Computed values

crystal & system & functional & remark & quadrupole coupling C_Q of ¹⁷O [MHz] & field-gradient asymmetry η \\
\hline
InGaZnO$_{4}$ (amorphous) & O atom (bonded to 1 In, 1 Ga and 1 Zn; 1.58 Å from the defect) at interstitial H (charge -1; as a hydroxyl; nearest metals Zn at 2.2 Å, Ga at 2.2 Å, Ga at 2.6 Å, Zn at 2.8 Å and In at 3.1 Å) & r2SCAN meta-GGA & such values missed their lab check; a learned potential made the glass; metals trap two of the electrons, and in HSE06 such forms are almost never as stable as charge +1; includes a lasting rearrangement of the glass & 4.10 & 0.65 \\